First-principles data

r²SCAN run on LuAgSn (P-62m) finished: formation enthalpy = -0.53 eV/atom
r²SCAN run on GdSF (P4/nmm) finished: formation enthalpy = -3.31 eV/atom
r²SCAN run on Li4BaPd2 (P42/mnm) finished: formation enthalpy = -0.32 eV/atom
r²SCAN run on pseudowollastonite-type BaGeO3 finished: formation enthalpy = -2.50 eV/atom
r²SCAN run on Fe4Zn5 (I4/mmm) finished: formation enthalpy = -0.01 eV/atom
r²SCAN run on Sr4CaSi3 (I4/mcm) finished: formation enthalpy = -0.51 eV/atom
r²SCAN run on LaIrSi (P213) finished: formation enthalpy = -1.10 eV/atom
r²SCAN run on SrAuGa (P213) finished: formation enthalpy = -0.70 eV/atom
r²SCAN run on Hf2Ge3Si (Pmma) finished: formation enthalpy = -0.49 eV/atom
HSE run on Cd4OSe3 (P-43m) finished: formation enthalpy = -0.75 eV/atom
HSE run on MgZnTi2O6 (R3) finished: formation enthalpy = -2.81 eV/atom
r²SCAN run on TcCuAl2 (Fm-3m) finished: formation enthalpy = -0.30 eV/atom